DFT results

We ran r²SCAN on neutral O_i in NiCu15 [No. 187] (48-atom cell, Cu-rich growth conditions) and found that its defect formation enthalpy ΔHf is -0.16 eV.
Experimentally, undoped As2Te3 (monoclinic, C2/m) has a band gap of 1.0 eV (0 K). When P substituting for Te (6-fold site) in As2Te3 [P-1] (1 in 21) is calculated with rVV10, the computed largest energy gap near the Fermi level is 0.335 eV and the computed electronic gap between occupied and empty levels is 0.000 eV.
When a (001)-oriented Hf2CoN2 surface [No. 139] (thickness t = 5.8 Å) is calculated with r²SCAN, the density of states N(E) averaged over approximately EF ± 0.2 eV is 0.223 states/eV per atom and the maximum local spin moment is 1.127 μ_B.
We ran DFT-LDA on neutral Ta_Mo in VMo2TaS8 [No. 44] (24 atoms per supercell) and found that its density of states N(E) averaged over approximately EF ± 0.4 eV is 0.495 states/eV per atom, its degree of spin polarisation around EF is -2.25 %, its net spin magnetization integrated over the cell is 1.702 μ_B and its maximum local spin moment is 0.604 μ_B.
We ran PET-OMAD-S (machine-learned potential) on the (100) surface of Ta3Mo [I4/mmm] (6.9 Å film) and found that its surface energy is 2.68 J/m².
We ran r²SCAN on AgSbF4 [No. 123] and found that its elastic stiffness constant C44 is 17.98 GPa, its VRH Poisson's ratio is 0.358, its polycrystalline longitudinal elastic wave velocity vl is 4.600 km s⁻¹, its S-wave velocity of the polycrystalline material is 2.161 km s⁻¹ and its Debye characteristic temperature from elastic data is 297.1 K.
When Pb4CdTe2S3 [No. 71] is calculated with HSE (remark: doubtful: the cell and its end members may not have kept one structure), the formation energy referenced to the Immm phases of Pb4CdTe5 and Pb4CdS5 is 39.14 meV/atom.
We ran r²SCAN on the (100) surface of Mg2SnSiP4 [I-4] (11.6 Å film) and found that its CBM depth below vacuum is 3.80 eV.